DFT results

According to SevenNet-0 (machine-learned potential), the zirconium iron germanide Zr2Fe3Ge (P6_3/mmc) (+1% uniaxial strain along [0001]) has a V/N of 15 A^3/atom.

At the PBE0@PBE level, B2Nb2SO7 (Cm) (-1% biaxial strain in the (010) plane) shows a theoretical smallest valence-to-conduction band gap at the same k-point of 3.212 eV.